Calculated properties

Within r2SCAN meta-GGA, YNiC₂ in No. 129 is found to have a net magnetization of 0.00 Bohr magnetons per atom.
Be7Si2O11 in P21 was studied in r2SCAN meta-GGA, where its net magnetization equals 0.00 Bohr magnetons per atom.